When monoclinic (P21/c) HfO2 with Sr on 3.12% of the cation sites and compensating vacancies on 1.56% of the O sites (clamped to the polar phase's (001) plane at -1% biaxial strain, in its own lowest orientation, one quasi-random Hf31SrO63 cell) is calculated with r2SCAN+rVV10, the density is 10.164 g/cm³ and the effective polar phonon frequency is 350 cm-1.

When hydrogen atoms inserted at random interstitial positions in Cu [#225] (c = 5.8/100 per lattice site) is calculated with DFT (PBEsol), the density is 9.20 g/cm³ and the volume change from the perfect crystal with as many sites (uncertain by 0.5 points or more) is 1.9 %.

When Sr-doped, O-deficient tetragonal ZrO<sub>2</sub> (P42/nmc) with Sr on 3.12% of cation sites and compensating vacancies on 1.56% of O sites (in-plane lattice fixed to the polar phase's (111) plane at +3% biaxial strain, most stable orientation of this phase, one Zr<sub>31</sub>SrO<sub>63</sub> special quasirandom structure) is calculated with r2SCAN+rVV10 (remark: the tetragonal cell is distorted, and is tetragonal only on average), the density is 5.826 g/cm³ and the effective polar phonon frequency is 277 cm-1.

We ran rev-vdW-DF2 on solid Ga(PEt3)Cl3 (molecular crystal, space group P21/c, Z = 4 in the primitive cell) and found that its density is 1.602 g/cm³ and its lattice constant along the unique axis is 12.714 Å.

When polar orthorhombic (Pca21) ZrO2 with Sc on 3.12% of the cation sites and Ta on 3.12% of the cation sites (stress-free, one quasi-random Zr30ScTaO64 cell) is calculated with r2SCAN+rVV10, the density is 6.128 g/cm³ and the effective polar phonon frequency is 307 cm-1.

We ran r2SCAN+rVV10 on ZrO<sub>2</sub> in the tetragonal P42/nmc phase (epitaxial constraint: polar phase (101), biaxial strain +1%, orientation chosen by lowest energy for this phase) and found that its density is 6.037 g/cm³ and its effective polar phonon frequency is 205 cm-1.

When solid Zn(phen)(acac)2 (molecular crystal, space group Pbcn, 4 formula units per primitive cell) is calculated with rev-vdW-DF2, the density is 1.498 g/cm³, the shortest lattice constant is 10.118 Å, the middle lattice constant is 12.412 Å and the longest lattice constant is 15.669 Å.

When (Al, Mo) co-doped monoclinic ZrO<sub>2</sub> (P21/c) with 12.5% Al and 6.25% Mo on the cation sites (no applied stress, one SQS realization with cell contents Zr<sub>26</sub>Al<sub>4</sub>Mo<sub>2</sub>O<sub>64</sub>) is calculated with r2SCAN+rVV10 (remark: the monoclinic phase is strongly distorted), the density is 5.595 g/cm³ and the effective polar phonon frequency is 330 cm-1.